{"formula": "alpha-gallium(III) oxide", "sg": "No. 167", "xc": "r²SCAN", "O NQCC (absolute value) [MHz]": 3.21, "maximum oxygen nuclear quadrupole resonance (NQR) frequency [MHz]": 0.904}